Computed values

Calculations on rutile-phase TiO2 with 3 substitutional Te on the Ti sublattice per 8-formula-unit supercell (one quasi-random cell, stress-free, space group C2, the ideal rutile cell's axes a ≤ b, single domain at 0 K and fixed strain) with DFT (LDA) (remark: the same calculation in r2SCAN+rVV10 missed its lab check; the cell is polar, so this may be a frozen ferroelectric's response; undoped rutile TiO2 comes out much too soft) yield a smallest principal static dielectric constant εs,min of 17.7, an intermediate principal value of the static permittivity tensor of 66.1 and a static dielectric constant εs (largest principal component) of 108.

Calculations on perovskite CaTiO3 with 1 Y for Ti and 1 Ta for Ti in 8 formula units (lowest arrangement found, stress-free, space group P1, pseudocubic axes a ≤ b ≤ c, single domain at 0 K and fixed strain) with DFT (LDA) (remark: the same calculation in r2SCAN+rVV10 missed its lab check; the cell is polar, so this may be a frozen ferroelectric's response; r2SCAN+rVV10 overestimates undoped CaTiO3's permittivity) yield a smallest principal static dielectric constant εs,min of 59.0, an intermediate principal value of the static permittivity tensor of 98.9 and a static dielectric constant εs (largest principal component) of 157.

Calculations on the perovskite phase of BaZrO3 ((111) film at 0% biaxial strain, space group P-1, pseudocubic axes a ≤ b ≤ c, single domain at 0 K and fixed strain) with DFT-PBEsol (remark: not checked against measurements; its symmetry isn't settled) yield a smallest principal static dielectric constant εs,min of 51.9, an intermediate principal value of the static permittivity tensor of 57.2 and a static dielectric constant εs (largest principal component) of 58.0.

With r²SCAN+rVV10 with PBEsol's Born charges and ε∞, we obtain for Ruddlesden-Popper Ca3Ti2O7 ((001) film at +2% biaxial strain, space group Cmc21, the ideal Ruddlesden-Popper cell's axes a ≤ b, single domain at 0 K and fixed strain) (remark: this method missed its lab check; the cell is polar, so this may be a frozen ferroelectric's response) a smallest principal static dielectric constant εs,min of 22.7, an intermediate principal value of the static permittivity tensor of 59.6 and a static dielectric constant εs (largest principal component) of 72.0.